Calculated properties

orthorhombic W4ReMo3Sn4 [Amm2, orthorhombic] by PBEsol -> density of states N(E) averaged over approximately EF ± 0.4 eV 0.429 states/eV per atom
Co2PtMn [Pmmm] by HSE06 -> density of states N(E) averaged over approximately EF ± 0.4 eV 0.400 states/eV per atom, maximum site-projected spin moment 3.881 μB
SrFeN2 [Cmce] by r2SCAN+rVV10 -> density of states N(E) averaged over approximately EF ± 0.4 eV 0.612 states/eV per atom
monoclinic Ru4Pt2NiAl7 [C2/m, monoclinic] by HSE06 -> density of states N(E) averaged over approximately EF ± 0.4 eV 0.116 states/eV per atom